We ran r²SCAN + spin-orbit coupling on Cr₃GeC₂ in P6₃/mmc, No. 194 and found that its magnetocrystalline anisotropy constant is -0.64 MJ/m³, its E_MAE is -0.087 meV per magnetic atom and its spin magnetization is 0.38 T.